{"compound": "MoPd4Pt4", "space_group": "I4/mmm", "method": "r²SCAN", "mean Bader basin volume (Mo) [Å³]": 12.2, "mean Bader basin volume (Pd) [Å³]": 14.5, "mean Bader basin volume (Pt) [Å³]": 16.4}
{"compound": "La3IrAl3Si2", "space_group": "P-62m", "method": "r²SCAN", "mean Bader basin volume (La) [Å³]": 22.0, "mean Bader basin volume (Ir) [Å³]": 36.1, "mean Bader basin volume (Al) [Å³]": 13.1, "mean Bader basin volume (Si) [Å³]": 28.9}
{"compound": "TiFeCo6", "space_group": "P4/mmm", "method": "r²SCAN", "mean Bader basin volume (Ti) [Å³]": 8.9, "mean Bader basin volume (Fe) [Å³]": 10.5, "mean Bader basin volume (Co) [Å³]": 11.9}
{"compound": "Am2O2Se", "space_group": "P-3m1", "method": "r²SCAN", "mean Bader basin volume (Am) [Å³]": 18.8, "mean Bader basin volume (O) [Å³]": 13.6, "mean Bader basin volume (Se) [Å³]": 29.1}